DFT results

r2SCAN meta-GGA gives low-temperature Mn4Al11 an unscreened plasma frequency of 2.45 eV, a Fermi-surface rms average of vF of 3.28 ×10⁵ m/s, a ρ0 × λ of 29.4 ×10⁻¹⁶ Ω m², a lowest free-carrier plasma energy of 1.88 eV, a maximum plasma frequency of 2.91 eV and a ρλ along the most favorable axis of 23.3 ×10⁻¹⁶ Ω m².
r2SCAN meta-GGA gives Zn3Ga2Al [P6_3/mmc, no. 194] an unscreened plasma frequency of 9.85 eV, a Fermi-surface rms average of vF of 13.6 ×10⁵ m/s, a ρ0 × λ of 7.45 ×10⁻¹⁶ Ω m², a lowest free-carrier plasma energy of 9.40 eV, a maximum plasma frequency of 10.69 eV and a ρλ along the most favorable axis of 7.32 ×10⁻¹⁶ Ω m².
r2SCAN meta-GGA gives Pd6InO8 [Fm-3m] an unscreened plasma frequency of 1.58 eV, a Fermi-surface rms average of vF of 1.75 ×10⁵ m/s and a ρ0 × λ of 35.7 ×10⁻¹⁶ Ω m².
r2SCAN meta-GGA predicts that CaPdCuGe2 [I-4m2, no. 119] has an unscreened plasma frequency of 5.64 eV, a Fermi-surface rms average of vF of 7.04 ×10⁵ m/s, a ρ0 × λ of 11.7 ×10⁻¹⁶ Ω m², a lowest free-carrier plasma energy of 5.29 eV, a maximum plasma frequency of 6.27 eV and a ρλ along the most favorable axis of 10.5 ×10⁻¹⁶ Ω m².
r2SCAN meta-GGA predicts that TiCrSi [Pnma, no. 62] has an unscreened plasma frequency of 2.60 eV, a Fermi-surface rms average of vF of 2.51 ×10⁵ m/s, a ρ0 × λ of 20.8 ×10⁻¹⁶ Ω m², a lowest free-carrier plasma energy of 1.02 eV, a maximum plasma frequency of 4.19 eV and a ρλ along the most favorable axis of 8.64 ×10⁻¹⁶ Ω m².
r2SCAN meta-GGA predicts that Lu2Ni2Al [Immm, no. 71] has an unscreened plasma frequency of 4.29 eV, a Fermi-surface rms average of vF of 4.90 ×10⁵ m/s, a ρ0 × λ of 13.9 ×10⁻¹⁶ Ω m², a lowest free-carrier plasma energy of 2.80 eV, a maximum plasma frequency of 5.60 eV and a ρλ along the most favorable axis of 9.28 ×10⁻¹⁶ Ω m².
r2SCAN meta-GGA predicts that Sr2IrZn3 [Fmmm] has an unscreened plasma frequency of 3.91 eV, a Fermi-surface rms average of vF of 4.81 ×10⁵ m/s, a ρ0 × λ of 17.4 ×10⁻¹⁶ Ω m², a lowest free-carrier plasma energy of 2.34 eV, a maximum plasma frequency of 4.69 eV and a ρλ along the most favorable axis of 12.0 ×10⁻¹⁶ Ω m².
r²SCAN+rVV10 gives Nb3InBi5 [P6/mmm, no. 191] an unscreened plasma frequency of 3.02 eV, a Fermi-surface rms average of vF of 3.95 ×10⁵ m/s, a ρ0 × λ of 23.9 ×10⁻¹⁶ Ω m², a lowest free-carrier plasma energy of 2.15 eV, a maximum plasma frequency of 3.37 eV and a ρλ along the most favorable axis of 20.1 ×10⁻¹⁶ Ω m².